DFT results

Al6 As1 B1 P6 [R3m]
functional: revPBE0
Debye temperature from elastic constants: 545.9 K

B1 Ga1 Ti1 [P-6m2], (0001) in-plane biaxial strain of +1%
functional: DFT-LDA
remark: without LO-TO splitting
highest Γ-point phonon frequency: 623 cm-1

LaSc5Al4 [P4/mmm]
functional: HISS
density of states within about 0.2 eV of the Fermi energy: 0.411 states/eV per atom

Lu1 Nb2 O8 Sc1 [Cm]
functional: r²SCAN+D3(BJ)-ATM
ΔEf: -3.35 eV/atom

Sb2AlP2As [P-3m1]
functional: SG4
remark: without LO-TO splitting
highest Γ-point phonon frequency: 257 cm-1

Br3 Cs1 K2 [I4/mmm]
functional: HSE06 hybrid DFT
remark: doubtful: it includes the strain energy of another functional's geometry
relative energy vs. the P-3m1 polymorph: 16.06 meV atom⁻¹

Au2 Ge1 Sb1 [R3m]
functional: DFT (PBEsol)
mean ρ0 × λ over crystal directions: 9.892 10⁻¹⁶ Ω m²
basal-plane ρλ: 10.05 10⁻¹⁶ Ω m²
ρλ along the c-axis: 9.596 10⁻¹⁶ Ω m²
ν_VRH: 0.442
longitudinal wave velocity of the polycrystalline aggregate: 3.084 km/s
transverse acoustic velocity vT in polycrystalline form: 0.997 km/s

Zr3CN2 [Immm]
functional: HSE12s
calculated electronic band gap: 0.00 eV

ordered Mg0.2Zn0.8S0.8Se0.2 [R3m], (0001) in-plane biaxial strain of +3%
functional: SOGGA
volume per atom: 21.1 Å³/atom

Cu2 S1 Si1 Te3 Zn1 [Cm]
functional: HSE06 hybrid DFT
calculated electronic band gap: 1.20 eV

Ag1 Rh1 S2 [R-3m]
functional: r²SCAN-L
calculated minimum direct band gap: 1.017 eV

ordered Cd0.75Hg0.25SbAs0.25P0.75 [Cm]
functional: HSE06 hybrid DFT
ΔEf: 0.16 eV/atom

zinc blende cadmium telluride, +1.6% [110] uniaxial strain, lateral dimensions fixed
functional: HSE06 hybrid DFT
calculated electronic band gap: 1.42 eV
experiment: unstrained CdTe (F-43m): band gap = 1.56 eV (0 K)

Ba2 Cu1 Ge6 Ni1 [Amm2], at 8 GPa
functional: MACE-MPA-0 (machine-learned potential)
lowest optical phonon frequency at Γ (imaginary shown as negative): 75.00 cm-1

Au1 Pd1 Si2 Sr1 [I-4m2], under uniaxial strain of -1.2% in the [110] direction
functional: MACE-MPA-0 (machine-learned potential)
energy relative to the unstrained structure: 0.609 meV atom⁻¹
σ (uniaxial, tension positive): -0.843 GPa

ordered Sn2.5Ge0.5Si2C [Cm], (001) in-plane biaxial strain of +2%
functional: HSEsol
volume per atom: 21.8 Å³/atom

Mg1 S2 [Pa-3], (001) in-plane biaxial strain of -1%
functional: r2SCAN meta-GGA
calculated minimum direct band gap: 2.906 eV

Bi1 In1 Sb2 Se6 [Imm2]
functional: PET-OMAD-S (machine-learned potential)
ΔEf: -0.18 eV/atom

CsCl-type H4NF, [110], [001] shear strain component = +4.5%
functional: DFT-LDA
energy relative to the unstrained structure: 1.245 meV atom⁻¹
shearing stress (τ): 1.642 GPa

Mg6 S2 Se1 Te3 [P1]
functional: SCAN
calculated minimum direct band gap: 2.818 eV

H4SnNCl3 [R3]
functional: MACE-MPA-0+D3(BJ) (machine-learned potential)
remark: without LO-TO splitting
highest Γ-point phonon frequency: 3263 cm-1

rock salt sodium bromide [Fm-3m], under uniaxial strain of +1% in the [110] direction
functional: DFT-LDA
CBM effective mass: 0.29 m_0

Cu2 Ru1 W1 [Amm2]
functional: DFT (PBEsol)
density of states within about 0.2 eV of the Fermi energy: 0.655 states/eV per atom
G_VRH: 95.22 GPa
VRH-averaged elastic modulus E: 253.4 GPa
ν_VRH: 0.330
longitudinal wave velocity of the polycrystalline aggregate: 5.346 km/s
transverse acoustic velocity vT in polycrystalline form: 2.690 km/s

VIr3 [P63/mmc]
functional: MS-B86bl
remark: doubtful: it includes the strain energy of another functional's geometry
ΔEf: -0.55 eV/atom